crystal	system	method	remark	result
neutral Be atom interacting with a neutral O atom in vacuum	lowest state found, impact parameter b = 0, vs. E_cm	scalar-relativistic CCSD(T)	not checked against measurements	classical turning point at 1000 eV 0.1801 Å
neutral H atom interacting with a neutral P atom in vacuum	lowest state found, impact parameter b = 0, vs. E_cm	scalar-relativistic MP2	not checked against measurements	classical turning point at 1000 eV 0.1138 Å; classical turning point at 3000 eV 0.0518 Å
an isolated pair of neutral Li and Hf atoms	lowest electronic state found, head-on collision, by centre-of-mass energy	scalar-relativistic ωB97M-V	not checked against measurements	classical turning point at 300 eV 0.529 Å; classical turning point at 1000 eV 0.3454 Å; classical turning point at 3000 eV 0.2175 Å
neutral Na atom interacting with a neutral Ni atom in vacuum	lowest state found, impact parameter b = 0, vs. E_cm	scalar-relativistic ωB97M-V	not checked against measurements	classical turning point at 1 eV 1.757 Å; classical turning point at 3 eV 1.585 Å; classical turning point at 10 eV 1.322 Å; classical turning point at 30 eV 1.092 Å; classical turning point at 100 eV 0.851 Å; classical turning point at 300 eV 0.624 Å
neutral Cr atom interacting with a neutral Zr atom in vacuum	lowest state found, impact parameter b = 0, vs. E_cm	scalar-relativistic LDA	not checked against measurements	classical turning point at 1000 eV 0.580 Å; classical turning point at 3000 eV 0.4011 Å
an isolated pair of neutral Mg and In atoms	lowest electronic state found, head-on collision, by centre-of-mass energy	scalar-relativistic CCSD(T)	not checked against measurements	classical turning point at 1 eV 2.244 Å; classical turning point at 3 eV 1.986 Å; classical turning point at 10 eV 1.621 Å; classical turning point at 30 eV 1.298 Å; classical turning point at 100 eV 1.008 Å; classical turning point at 300 eV 0.765 Å
neutral Ni atom interacting with a neutral Rh atom in vacuum	lowest state found, impact parameter b = 0, vs. E_cm	scalar-relativistic LDA	not checked against measurements	classical turning point at 1000 eV 0.604 Å; classical turning point at 3000 eV 0.4316 Å
neutral F atom interacting with a neutral Hg atom in vacuum	lowest state found, impact parameter b = 0, vs. E_cm	scalar-relativistic PBE0	not checked against measurements	classical turning point at 1000 eV 0.516 Å; classical turning point at 3000 eV 0.3502 Å
neutral N atom interacting with a neutral Cl atom in vacuum	lowest state found, impact parameter b = 0, vs. E_cm	scalar-relativistic ωB97M-V	not checked against measurements	classical turning point at 1 eV 1.240 Å; classical turning point at 3 eV 1.187 Å; classical turning point at 10 eV 1.077 Å; classical turning point at 30 eV 0.930 Å; classical turning point at 100 eV 0.736 Å; classical turning point at 300 eV 0.520 Å
an isolated pair of neutral O and Kr atoms	lowest electronic state found, head-on collision, by centre-of-mass energy	scalar-relativistic LDA	not checked against measurements	classical turning point at 1 eV 1.519 Å; classical turning point at 3 eV 1.402 Å; classical turning point at 10 eV 1.232 Å; classical turning point at 30 eV 1.052 Å; classical turning point at 100 eV 0.839 Å; classical turning point at 300 eV 0.631 Å
neutral Rb atom interacting with a neutral Tc atom in vacuum	lowest state found, impact parameter b = 0, vs. E_cm	scalar-relativistic MP2	not checked against measurements; less sure, as one determinant describes the pair poorly	classical turning point at 1 eV 2.338 Å
an isolated pair of neutral Li and Tc atoms	lowest electronic state found, head-on collision, by centre-of-mass energy	scalar-relativistic Hartree-Fock	not checked against measurements	classical turning point at 1000 eV 0.3192 Å; classical turning point at 3000 eV 0.1844 Å